r²SCAN+rVV10 run on BCl₃ on the clean bixbyite In₂O₃(111) surface, coverage 0.56 per nm², intact (remark: at best metastable, as a reacted form is lower in r2SCAN+rVV10) finished: shortest Cl_ads–In_surf bond distance = 2.58 Å, shortest B_ads–O_surf bond distance = 1.41 Å, largest B-Cl bond length change upon adsorption = 0.268 Å
r²SCAN+rVV10 run on HCl on unpassivated In₀.₅Ga₀.₅As(110), coverage 0.69 per nm², intact (remark: the alloy is an ordered stand-in; at best metastable, as a reacted form is lower in r2SCAN+rVV10) finished: shortest Cl_ads–In_surf bond distance = 2.88 Å, largest Cl-H bond length change upon adsorption = 0.087 Å